First-principles data

1. cesium thallium fluoride (CsTlF3) [Fm-3m]: r²SCAN bulk modulus 36 GPa
2. yttrium gallium aluminum germanide (Y3Ga3AlGe2) [P-62m]: r²SCAN product of resistivity and electron mean free path along the least favourable axis 37.1 ×10⁻¹⁶ Ω m²